{"compound": "Y3N2 (yttrium nitride)", "space_group": "R-3m, rhombohedral", "method": "MACE-MPA-0 (machine-learned potential)", "remark": "doubtful: the cell is unstable against strain in DFT", "C44 [GPa]": 12.39, "ν_VRH": 0.294}